Simulation summary

W2CuAl (Pmmm, No. 47) | HSE12 | calculated band gap: 0.00 eV
CsRhTe2 (R-3m) | M06-HF | calculated band gap: 5.36 eV